DFT results

harmonic transition-state theory on r2SCAN+rVV10//rev-vdW-DF2 predicts that the loss of one H atom from adsorbed SiH4 to the Mo(110) surface, leaving SiH3* and H*, at a bromine precoverage of 6.2 atoms per nm² (slab cell with a surface area of 1.12 nm²) (remark: the same calculation in rev-vdW-DF2 missed its lab check on clean surfaces' barriers; an adsorbed state may be short-lived; it may split as it lands) has a log10 of the forward rate constant in s⁻¹ at 200 °C of 12.5, a log10 of the forward rate constant in s⁻¹ at 300 °C of 12.6 and a log10 of the forward rate constant in s⁻¹ at 400 °C of 12.7. harmonic transition-state theory on optB88-vdW//rev-vdW-DF2 gives the reaction cyclo[CH2CH2CH2CH2CH2]* → cyclo[CH2CH2CH2CH2CH]* + H* on Si-terminated hexagonal MoSi2(10-11) (remark: the same calculation in rev-vdW-DF2 missed its lab check on barriers; the barrier may be too low, as DFT didn't follow the whole path) a log10 of the forward rate constant in s⁻¹ at 200 °C of -2.7, a log10 of the forward rate constant in s⁻¹ at 300 °C of -0.2, a log10 of the forward rate constant in s⁻¹ at 400 °C of 1.5, a log10 of the site-normalized backward rate constant in s⁻¹ at unit coverages, 300 °C of -2.2 and a log10 of the reactive sticking coefficient at 300 °C of -11.7. harmonic transition-state theory on optB88-vdW//rev-vdW-DF2 gives cyclo[C(C(CH2)2)CH(O)CHC(CH)CHCH]* + O* → cyclo[C(C(CH2)2)CH(O)CHC(C)CHCH]* + OH* on Ru(0001) (remark: the same calculation in rev-vdW-DF2 missed its lab check on barriers) a log10 of the forward rate constant in s⁻¹ at 200 °C, per site at unit coverages of -1.4, a log10 of the forward rate constant in s⁻¹ at 300 °C, per site at unit coverages of 1.2, a log10 of the forward rate constant in s⁻¹ at 400 °C, per site at unit coverages of 3.0 and a log10 of the site-normalized backward rate constant in s⁻¹ at unit coverages, 300 °C of 5.0. harmonic transition-state theory on optB88-vdW//rev-vdW-DF2 predicts that CH3C(CH3)CH3* → CH3C(CH2)CH3* + H* on the Mo/N-terminated β-Mo2N(001) surface (remark: the same calculation in rev-vdW-DF2 missed its lab check on barriers) has a log10 of the forward rate constant in s⁻¹ at 200 °C of 9.4, a log10 of the forward rate constant in s⁻¹ at 300 °C of 10.1, a log10 of the forward rate constant in s⁻¹ at 400 °C of 10.6 and a log10 of the site-normalized backward rate constant in s⁻¹ at unit coverages, 300 °C of 6.2. harmonic transition-state theory on r2SCAN+rVV10//rev-vdW-DF2 predicts that loss of one H atom from adsorbed Ti(CH3) to the surface, forming Ti(CH2)* and H*, on Si-terminated TiSi2 (C54) (111) (remark: the same calculation in rev-vdW-DF2 missed its lab check on barriers; the barrier may be too low, as DFT didn't follow the whole path) has a log10 of the forward rate constant in s⁻¹ at 200 °C of -1.6, a log10 of the forward rate constant in s⁻¹ at 300 °C of 0.6, a log10 of the forward rate constant in s⁻¹ at 400 °C of 2.2 and a log10 of the site-normalized backward rate constant in s⁻¹ at unit coverages, 300 °C of 3.5. harmonic transition-state theory on optB88-vdW//rev-vdW-DF2 gives the surface reaction HCN_ads → CH_ads + N_ads on NiSi(010) terminated by both Ni and Si atoms (axis convention b < a < c) (remark: the same calculation in rev-vdW-DF2 missed its lab check on barriers) a log10 of the forward rate constant in s⁻¹ at 200 °C of 1.5, a log10 of the forward rate constant in s⁻¹ at 300 °C of 3.5, a log10 of the forward rate constant in s⁻¹ at 400 °C of 4.9, a log10 of the site-normalized backward rate constant in s⁻¹ at unit coverages, 300 °C of -3.3 and a log10 of the reactive sticking coefficient at 300 °C of 0.0. harmonic transition-state theory on optB88-vdW//rev-vdW-DF2 gives the reaction Rh(CH2CHCHCH2)(Cp)* + O* → Rh(CH2CHCHCH)(Cp)* + OH* on Rh(111) (remark: the same calculation in rev-vdW-DF2 missed its lab check on barriers) a log10 of the forward rate constant in s⁻¹ at 200 °C, per site at unit coverages of -2.1, a log10 of the forward rate constant in s⁻¹ at 300 °C, per site at unit coverages of 0.5, a log10 of the forward rate constant in s⁻¹ at 400 °C, per site at unit coverages of 2.3 and a log10 of the site-normalized backward rate constant in s⁻¹ at unit coverages, 300 °C of -2.8. harmonic transition-state theory on RPBE//rev-vdW-DF2 predicts that the reaction Ir(CH2CHCHCH2)* + O* → Ir(CH2CHCCH2)* + OH* on Ir(111) has a log10 of the forward rate constant in s⁻¹ at 200 °C, per site at unit coverages of -6.6, a log10 of the forward rate constant in s⁻¹ at 300 °C, per site at unit coverages of -3.3, a log10 of the forward rate constant in s⁻¹ at 400 °C, per site at unit coverages of -0.9 and a log10 of the site-normalized backward rate constant in s⁻¹ at unit coverages, 300 °C of 4.1. harmonic transition-state theory on RPBE//rev-vdW-DF2 gives COOH(ads) → CO2(ads) + H(ads) on Al-terminated θ-phase CuAl2(001) a log10 of the forward rate constant in s⁻¹ at 200 °C of 5.0, a log10 of the forward rate constant in s⁻¹ at 300 °C of 6.3, a log10 of the forward rate constant in s⁻¹ at 400 °C of 7.3 and a log10 of the site-normalized backward rate constant in s⁻¹ at unit coverages, 300 °C of 1.4. harmonic transition-state theory on r2SCAN+rVV10//rev-vdW-DF2 predicts that *Ta(CH3)2 → *Ta(CH3) + *CH3 on the Si-terminated (10-12) facet of TaSi2 (remark: the same calculation in rev-vdW-DF2 missed its lab check on barriers) has a log10 of the forward rate constant in s⁻¹ at 200 °C of 9.6, a log10 of the forward rate constant in s⁻¹ at 300 °C of 10.1, a log10 of the forward rate constant in s⁻¹ at 400 °C of 10.5 and a log10 of the site-normalized backward rate constant in s⁻¹ at unit coverages, 300 °C of 4.8. harmonic transition-state theory on rev-vdW-DF2 gives acac ligand loss from Al(C2H5)(acac)* to give Al(C2H5)* and acac* on RhAl(110) with Al/Rh termination (acac: acetylacetonate) (remark: this method missed its lab check on barriers; the surface itself rearranges; DFT didn't follow the whole path) a log10 of the forward rate constant in s⁻¹ at 200 °C of 0.9, a log10 of the forward rate constant in s⁻¹ at 300 °C of 3.1, a log10 of the forward rate constant in s⁻¹ at 400 °C of 4.6 and a log10 of the site-normalized backward rate constant in s⁻¹ at unit coverages, 300 °C of 9.3. harmonic transition-state theory on RPBE//rev-vdW-DF2 gives SiH2F2* → SiH2F* + F* on the Si-terminated Mo3Si(110) surface a log10 of the forward rate constant in s⁻¹ at 200 °C of 5.2, a log10 of the forward rate constant in s⁻¹ at 300 °C of 6.5, a log10 of the forward rate constant in s⁻¹ at 400 °C of 7.5, a log10 of the site-normalized backward rate constant in s⁻¹ at unit coverages, 300 °C of 9.4 and a log10 of the reactive sticking coefficient at 300 °C of -3.3. harmonic transition-state theory on RPBE//rev-vdW-DF2 predicts that CH2C(ads) → CHC(ads) + H(ads) on the Cu(111) surface has a log10 of the forward rate constant in s⁻¹ at 200 °C of 0.2, a log10 of the forward rate constant in s⁻¹ at 300 °C of 2.4, a log10 of the forward rate constant in s⁻¹ at 400 °C of 3.9 and a log10 of the site-normalized backward rate constant in s⁻¹ at unit coverages, 300 °C of 6.2. harmonic transition-state theory on optB88-vdW//rev-vdW-DF2 gives CH4(ads) → CH3(ads) + H(ads) on the Ni(111) surface (remark: the same calculation in rev-vdW-DF2 missed its lab check on barriers) a log10 of the forward rate constant in s⁻¹ at 200 °C of 3.1, a log10 of the forward rate constant in s⁻¹ at 300 °C of 4.5, a log10 of the forward rate constant in s⁻¹ at 400 °C of 5.4, a log10 of the site-normalized backward rate constant in s⁻¹ at unit coverages, 300 °C of 6.7 and a log10 of the reactive sticking coefficient at 300 °C of -6.7. harmonic transition-state theory on r2SCAN+rVV10//rev-vdW-DF2 predicts that the reaction CH3CH* → CH3C* + H* on Al-terminated γ-TiAl(110) (remark: the same calculation in rev-vdW-DF2 missed its lab check on barriers; the slab's lower magnetic state isn't used) has a log10 of the forward rate constant in s⁻¹ at 200 °C of 10.1, a log10 of the forward rate constant in s⁻¹ at 300 °C of 10.7, a log10 of the forward rate constant in s⁻¹ at 400 °C of 11.1 and a log10 of the site-normalized backward rate constant in s⁻¹ at unit coverages, 300 °C of 5.3. harmonic transition-state theory on optB88-vdW//rev-vdW-DF2 gives the conversion of adsorbed CH3CH(CH)NC(CH3)NCH(CH)CH3 and adsorbed oxygen into adsorbed CH3CH(C)NC(CH3)NCH(CH)CH3 and adsorbed OH on Co(0001) (remark: the same calculation in rev-vdW-DF2 missed its lab check on barriers) a log10 of the forward rate constant in s⁻¹ at 200 °C, per site at unit coverages of -0.6, a log10 of the forward rate constant in s⁻¹ at 300 °C, per site at unit coverages of 1.8, a log10 of the forward rate constant in s⁻¹ at 400 °C, per site at unit coverages of 3.5 and a log10 of the site-normalized backward rate constant in s⁻¹ at unit coverages, 300 °C of 3.5.